[DFT-r2SCAN] Heusler Ru2MnSi: plasma frequency = 3.88 eV, root mean square (RMS) electron velocity on the Fermi surface = 3.86 ×10⁵ m/s, ρ·λ = 13.4 ×10⁻¹⁶ Ω m²
[DFT-r2SCAN] TiPdCu (space group I4mm): plasma frequency = 3.70 eV, root mean square (RMS) electron velocity on the Fermi surface = 3.80 ×10⁵ m/s, ρ·λ = 14.7 ×10⁻¹⁶ Ω m², lowest Drude plasma frequency = 3.19 eV, maximum Drude plasma frequency = 3.94 eV, best-axis ρλ = 13.1 ×10⁻¹⁶ Ω m²
[DFT-r2SCAN] ErPdTl (space group P-62m): plasma frequency = 3.60 eV, root mean square (RMS) electron velocity on the Fermi surface = 3.83 ×10⁵ m/s, ρ·λ = 17.8 ×10⁻¹⁶ Ω m², lowest Drude plasma frequency = 2.92 eV, maximum Drude plasma frequency = 4.67 eV, best-axis ρλ = 10.1 ×10⁻¹⁶ Ω m²
[DFT-r2SCAN] Zr3SnB (space group Cmcm): plasma frequency = 3.78 eV, root mean square (RMS) electron velocity on the Fermi surface = 4.56 ×10⁵ m/s, ρ·λ = 16.1 ×10⁻¹⁶ Ω m², lowest Drude plasma frequency = 2.71 eV, maximum Drude plasma frequency = 5.30 eV, best-axis ρλ = 8.42 ×10⁻¹⁶ Ω m²
[DFT-r2SCAN] La2Ni4Sn3Sb (space group P-4m2): plasma frequency = 3.98 eV, root mean square (RMS) electron velocity on the Fermi surface = 4.68 ×10⁵ m/s, ρ·λ = 15.0 ×10⁻¹⁶ Ω m², lowest Drude plasma frequency = 3.08 eV, maximum Drude plasma frequency = 4.37 eV, best-axis ρλ = 12.5 ×10⁻¹⁶ Ω m²
[DFT-r2SCAN] Nb6MoIr (space group Amm2): plasma frequency = 5.63 eV, root mean square (RMS) electron velocity on the Fermi surface = 6.40 ×10⁵ m/s, ρ·λ = 10.6 ×10⁻¹⁶ Ω m², lowest Drude plasma frequency = 5.17 eV, maximum Drude plasma frequency = 6.20 eV, best-axis ρλ = 9.03 ×10⁻¹⁶ Ω m²
[DFT-r2SCAN] V3P2 (space group P4/m): plasma frequency = 1.80 eV, root mean square (RMS) electron velocity on the Fermi surface = 1.97 ×10⁵ m/s, ρ·λ = 32.9 ×10⁻¹⁶ Ω m², lowest Drude plasma frequency = 1.68 eV, maximum Drude plasma frequency = 2.00 eV, best-axis ρλ = 27.2 ×10⁻¹⁶ Ω m²
[r2SCAN+rVV10] Y2AgSe (space group R-3m): plasma frequency = 3.25 eV, root mean square (RMS) electron velocity on the Fermi surface = 4.04 ×10⁵ m/s, ρ·λ = 20.4 ×10⁻¹⁶ Ω m², lowest Drude plasma frequency = 3.04 eV, maximum Drude plasma frequency = 3.36 eV, best-axis ρλ = 18.8 ×10⁻¹⁶ Ω m²